{"compound": "ordered In0.75Ga0.25P", "space_group": "No. 215", "method": "derived from HSE06, and from the study of doping limits (r2SCAN+rVV10, against HSE06's band edges)", "Fermi energy range ΔE_F between the two doping limits [eV]": 2.58}
{"compound": "CdIn4P4S", "space_group": "R3m", "method": "derived from HSE06, and from the study of doping limits (r2SCAN, against HSE06's band edges)", "Fermi energy range ΔE_F between the two doping limits [eV]": 1.07}